DFT results

Task: estimate the a search for hops corrected in HSE06 (with a learned potential, which alone relaxed some or all structures) result for huanzalaite (magnesium wolframate).
Answer: HSE06 hydrogen interstitial migration energy for three-dimensional diffusion 1.277 eV

Task: estimate the r2SCAN+rVV10 result for tetragonal ScVSi (space group P4/nmm, tetragonal) (remark: the magnetic order is undecided).
Answer: maximum magnetic moment on an individual atom 0.22 Bohr magnetons, spontaneous magnetization 0.14 T, modulus of the electron spin polarization P(EF) 27 % and min(E_non-FM) − EFM 3 meV per magnetic atom

Q: What does RPBE give for orthorhombic ZrTi₂Ge (010) (space group Cmcm, orthorhombic)?
A: The DFT-RPBE adsorption energy E_ads of H is -0.41 eV, the DFT-RPBE adsorption energy E_ads of N is -0.67 eV and the ΔE_H* − ΔE_N* (RPBE) is 0.256 eV.

Q: What does r²SCAN give for WC-type hafnium monosulfide (101̄2) (space group P6̄m2, hexagonal)?
A: The surface energy per unit area is 1.74 J/m^2.

Q: What does r2SCAN+rVV10 give for orthorhombic ScSbS₃ (space group Pnma, orthorhombic)?
A: The ρ_calc is 3.80 g/cm^3, the E_compound − E_competing phases is 1 meV/atom and the cohesion energy is 4.51 eV/atom.

Q: What does r²SCAN give for quadruple perovskite YCu₃Fe₄O₁₂ (321) (space group Im3̄, cubic)?
A: The surface energy per unit area is 1.27 J/m^2.

Task: estimate the r²SCAN result for tetragonal MnInSi (space group I4/mmm, tetragonal).
Answer: magnetic moment per atom 0.00 Bohr magnetons per atom

Task: estimate the r²SCAN result for orthorhombic Cu₂MgIn₂S₅ (101) (space group C222, orthorhombic).
Answer: surface energy per unit area 0.55 J/m^2